crystal	symmetry	system	theory	result
AlTaO4	No. 12	(010) surface, terminated by AlTaO4 over AlTaO4	r2SCAN	displacement of surface aluminum atoms away from the middle of the slab -0.13 Å; displacement of surface tantalum atoms away from the middle of the slab -0.06 Å
K2Na(CO3)(HCO3)·2H2O	Pnma	(011) surface, ending in OH over H	r²SCAN+rVV10	displacement of surface hydrogen atoms away from the middle of the slab 0.10 Å; displacement of surface oxygen atoms away from the middle of the slab -0.29 Å
RbPbIO6	P6322	(10-12) surface, ending in O over O	r2SCAN	displacement of surface oxygen atoms away from the middle of the slab -0.17 Å
C4H8CuN4O8	No. 15	(11-1) surface, terminated by O (out of HO3) over N, H, O, HO2 (out of HO3) and H	r²SCAN+rVV10	displacement of surface oxygen atoms away from the middle of the slab -1.19 Å
C13H14Cl2N2Pb	No. 11	(001) surface, terminated by Cl over 2 H	r²SCAN+rVV10	displacement of surface chlorine atoms away from the middle of the slab -0.16 Å
K2PdS2	No. 71	(011) surface, terminated by K over S	r2SCAN	displacement of surface potassium atoms away from the middle of the slab -0.14 Å
Cs2DyCl5	No. 62	(100) surface, terminated by 2 Cl over Cs, Cl, Dy and Cs	r²SCAN+rVV10	displacement of surface chlorine atoms away from the middle of the slab -0.10 Å
TiNiGe	No. 62	(100) surface, terminated by Ti over Ni	r2SCAN	displacement of surface titanium atoms away from the middle of the slab -0.32 Å
ordered Fe3Ga0.5Al0.5	No. 123	(112) surface, terminated by Fe6GaAl over Fe6GaAl	r2SCAN	displacement of surface iron atoms away from the middle of the slab -0.06 Å; displacement of surface gallium atoms away from the middle of the slab 0.28 Å; displacement of surface aluminum atoms away from the middle of the slab 0.23 Å
CaIn	No. 221	(110) surface, terminated by CaIn over CaIn	r2SCAN	displacement of surface calcium atoms away from the middle of the slab 0.26 Å; displacement of surface indium atoms away from the middle of the slab -0.12 Å
In2Te	P-3m1	(01-11) surface, ending in In2Te over In2Te	r²SCAN+rVV10	displacement of surface tellurium atoms away from the middle of the slab 0.04 Å
tetragonal MnFeAs	No. 129	(110) surface, terminated by half a layer of Fe over MnAs	r2SCAN	displacement of surface iron atoms away from the middle of the slab -0.49 Å
Rh3P2	No. 115	(001) surface, terminated by Rh over P	r2SCAN	displacement of surface rhodium atoms away from the middle of the slab -0.06 Å
4H-AlN	-	(10-10) surface, terminated by AlN over Al2N2	r2SCAN	displacement of surface aluminum atoms away from the middle of the slab -0.23 Å; displacement of surface nitrogen atoms away from the middle of the slab -0.04 Å
Ba8Ca2Mg	C2/m	(010) surface, ending in Ba8Ca2Mg over Ba8Ca2Mg	r2SCAN	displacement of surface calcium atoms away from the middle of the slab -0.18 Å; displacement of surface magnesium atoms away from the middle of the slab -0.35 Å
Ba3Lu4O9	R32	(0001) surface, ending in Lu over 3 O	r2SCAN	displacement of surface lutetium atoms away from the middle of the slab -0.38 Å
double perovskite Ba2MnWO6	-	(110) surface, terminated by 2 O over Ba2MnWO2	r²SCAN+U	displacement of surface oxygen atoms away from the middle of the slab -0.13 Å
MgHg2Te3	No. 9	(010) surface, terminated by MgHgTe2 over Hg2Te2	r²SCAN+rVV10	displacement of surface tellurium atoms away from the middle of the slab 0.25 Å; displacement of surface magnesium atoms away from the middle of the slab -0.59 Å; displacement of surface mercury atoms away from the middle of the slab -0.60 Å
Pb2O3	R-3	(01-18) surface, ending in Pb over half a plane of O, half a plane of O, Pb, half a plane of O, Pb, half a plane of O, Pb, 2 O and Pb	r2SCAN	displacement of surface lead atoms away from the middle of the slab -2.58 Å
AgTaO(SeO3)2	No. 63	(110) surface, terminated by O over half a layer of Ag, Se and 3 O	r²SCAN+rVV10	displacement of surface oxygen atoms away from the middle of the slab 0.33 Å
LiSrP	P63/mmc	(0001) surface, ending in half a plane of LiP over Sr	r2SCAN	displacement of surface lithium atoms away from the middle of the slab 0.73 Å; displacement of surface phosphorus atoms away from the middle of the slab -0.32 Å
Y2Mo2C3	C2/m	(001) surface, ending in Mo over C	r2SCAN	displacement of surface molybdenum atoms away from the middle of the slab -0.16 Å
Co2Si3	P-4c2	(001) surface, ending in half a plane of CoSi2 over Co	r2SCAN	displacement of surface silicon atoms away from the middle of the slab 0.01 Å; displacement of surface cobalt atoms away from the middle of the slab -0.53 Å
HoHg	Pm-3m	(110) surface, ending in HoHg over HoHg	r2SCAN	displacement of surface mercury atoms away from the middle of the slab -0.07 Å; displacement of surface holmium atoms away from the middle of the slab -0.02 Å
BaCuSi2O6	No. 139	(001) surface, terminated by half a layer of Ba over CuO4	r2SCAN	displacement of surface barium atoms away from the middle of the slab -0.53 Å
Tl4Si5O12	No. 15	(11-1) surface, terminated by O over O and 2 O	r2SCAN	displacement of surface oxygen atoms away from the middle of the slab -0.33 Å
LaPd3S4	No. 223	(110) surface, terminated by half a layer of PdS2 over Pd	r2SCAN	displacement of surface palladium atoms away from the middle of the slab -0.39 Å; displacement of surface sulfur atoms away from the middle of the slab -0.13 Å
Li2AlO(BO3)	P21/c	(001) surface, ending in O over B	r2SCAN	displacement of surface oxygen atoms away from the middle of the slab -0.42 Å
MgAl2SiN4	No. 121	(101) surface, terminated by half a layer of Mg over N	r2SCAN	displacement of surface magnesium atoms away from the middle of the slab -0.26 Å
FeTi2(PO4)3	R-3c	(10-14) surface, ending in O over TiO	r2SCAN	displacement of surface oxygen atoms away from the middle of the slab -0.14 Å
Cs	No. 229	(100) surface, terminated by Cs over Cs	r2SCAN	displacement of surface cesium atoms away from the middle of the slab -0.13 Å
Co5Si	No. 59	(010) surface, terminated by half a layer of CoSi over 2 Co	r2SCAN	displacement of surface cobalt atoms away from the middle of the slab -0.15 Å; displacement of surface silicon atoms away from the middle of the slab -0.17 Å